DFT-r2SCAN run on CoPd2Pt in R3m finished: mean density of states in a window of roughly ±0.4 eV centred on EF = 0.975 states/eV per atom, spin polarization near the Fermi level = -44.82 %, maximum site-projected spin moment = 2.174 μB
DFT-HSE06 run on TiPo(11-20) in P63/mmc, 3.7 Å film finished: mean density of states in a window of roughly ±0.4 eV centred on EF = 0.885 states/eV per atom
DFT-PBEsol run on Pt13Ag3 in P-6m2, Ir substituting for Pt (next to 2 Ag and 10 Pt), 1 in 26 finished: mean density of states in a window of roughly ±0.4 eV centred on EF = 1.094 states/eV per atom
rVV10 run on Ti4P3 (titanium phosphide) in I-43d, neutral P_Ti center, 28-atom cell finished: mean density of states in a window of roughly ±0.4 eV centred on EF = 0.654 states/eV per atom
DFT-HSE06 run on Sr5Pb3F (strontium lead fluoride) in Fmmm, N_F center, 1 in 4 finished: mean density of states in a window of roughly ±0.4 eV centred on EF = 0.521 states/eV per atom
DFT-HSE06 run on VCuAl in P4/nmm, Ta substituting for V, 1 in 8 finished: mean density of states in a window of roughly ±0.4 eV centred on EF = 0.365 states/eV per atom
DFT-r2SCAN run on Pd-Au compound PdAu in Pmma finished: mean density of states in a window of roughly ±0.4 eV centred on EF = 0.816 states/eV per atom
LAK run on Ta-W compound TaW2 in I4/mmm, neutral N_i center, 27-atom cell finished: mean density of states in a window of roughly ±0.4 eV centred on EF = 0.323 states/eV per atom
DFT-HSE06 run on Zr2Pd9Ge (zirconium palladium germanide) in P4/mmm, Sc_Zr center, 1 in 4 (remark: doubtful: the average over energy may be far from the value at the Fermi level itself, and can even change the other way) finished: mean density of states in a window of roughly ±0.4 eV centred on EF = 0.142 states/eV per atom
DFT-PBEsol run on ZrTiFe2H2 (zirconium titanium iron hydride) in C2/m finished: mean density of states in a window of roughly ±0.4 eV centred on EF = 0.665 states/eV per atom, Hill-averaged shear modulus GH = 70.65 GPa, Hill Young's modulus EH = 187.9 GPa, largest normal-mode wavenumber at the simulation cell's Brillouin-zone center = 1276 cm^-1, mixing energy relative to TiFeH and ZrFeH in the Pmma structure = 31.00 meV per atom, Poisson's ratio (Voigt–Reuss–Hill average) = 0.330
r²SCAN+SOC run on Ta3GaC2 (tantalum gallium carbide) in P63/mmc finished: mean density of states in a window of roughly ±0.4 eV centred on EF = 0.204 states/eV per atom
DFT-PBEsol run on Sn3Si5Ge8 in Pm, Sb_Sn center (site 1 of 3), 1 in 6 finished: mean density of states in a window of roughly ±0.4 eV centred on EF = 0.181 states/eV per atom
DFT-r2SCAN run on Ta-Nb-Mn compound Ta2Nb2Mn in I4/mmm finished: mean density of states in a window of roughly ±0.4 eV centred on EF = 0.839 states/eV per atom
DFT (LDA) run on HfZr15S8 (hafnium zirconium sulfide) in P3m1 finished: mean density of states in a window of roughly ±0.4 eV centred on EF = 0.599 states/eV per atom
DFT-r2SCAN run on WGeSi in Fmm2, As_Si center (site 2 of 3), 1 in 12 finished: mean density of states in a window of roughly ±0.4 eV centred on EF = 0.178 states/eV per atom
r²SCAN+SOC run on Mg3TiTa3N8 (magnesium titanium tantalum nitride) in R-3m finished: mean density of states in a window of roughly ±0.4 eV centred on EF = 0.168 states/eV per atom
DFT-PBEsol run on WMoC (tungsten molybdenum carbide) in P-3m1, neutral V_C center, 24-atom cell finished: mean density of states in a window of roughly ±0.4 eV centred on EF = 0.481 states/eV per atom
DFT-r2SCAN run on WMo3Cu2Al10 in Cmmm, neutral Al vacancy (next to 6 Al, 2 Cu, 3 Mo and 1 W), 32-atom cell finished: mean density of states in a window of roughly ±0.4 eV centred on EF = 0.427 states/eV per atom
DFT-PBEsol run on PrScPt2Ge2 (praseodymium scandium platinum germanide) in C2/m finished: mean density of states in a window of roughly ±0.4 eV centred on EF = 1.313 states/eV per atom, spin polarization near the Fermi level = 67.15 %, maximum site-projected spin moment = 1.911 μB
optB88-vdW run on HfTa4VC4 (hafnium tantalum vanadium carbide) in P2/m, neutral C_i center, 30-atom cell finished: mean density of states in a window of roughly ±0.4 eV centred on EF = 0.396 states/eV per atom
r²SCAN+SOC run on Ti-Pd-Al compound TiPd9Al2 in P4/mmm, Pt_Pd center (site 3 of 4), 1 in 36 finished: mean density of states in a window of roughly ±0.4 eV centred on EF = 0.586 states/eV per atom
DFT-HSE06 run on SrCuGe3 (strontium copper germanide) in Fmm2 finished: mean density of states in a window of roughly ±0.4 eV centred on EF = 0.191 states/eV per atom
PBEsol+SOC run on Pu-Ta-Rh compound Pu2TaRh9 in P-3m1 (remark: doubtful: a missing or small moment may come from starting with too little spin, or none) finished: mean density of states in a window of roughly ±0.4 eV centred on EF = 1.757 states/eV per atom, mixing energy relative to PuRh3 and TaRh3 in the Pm-3m structure = 16.21 meV per atom
DFT-PBEsol run on IrNi2CuAl4 in Pmm2, neutral Cu-on-Ir antisite (next to 8 Al, 3 Cu and 3 Ir), 32-atom cell finished: mean density of states in a window of roughly ±0.4 eV centred on EF = 0.326 states/eV per atom